Calculated properties

SiCH3 adsorbate on the CoSi(100) slab with mixed Co–Si termination and a pre-existing N adlayer of 6.8 atoms/nm², 1.17 nm² cell by rev-vdW-DF2 (remark: the surface itself rearranges; the layer rearranges into a lower form than its reference; may include a further rebuilding of the surface) -> shortest Si–Co bond length between adsorbate and surface 2.34 Å, shortest bond between an Si atom of the adsorbate and an Si atom of the surface 2.44 Å, C–H bond length in the adsorbate 1.10 Å, C–Si bond length in the adsorbate 1.88 Å